Calculated properties

formula	symmetry	system	theory	distance from the dislocation core center to the most stable site, q = -1 [Å]	excess Voronoi cell volume in the defect-free core at its preferred segregation site (charge state -1) [%]
Al1 N1	P63mc	interstitial N at the threading screw (c-type) dislocation, Burgers vector [0001], line along [0001], lowest core structure found, one defect per 10.0 Å of line	r²SCAN	1.0	11.5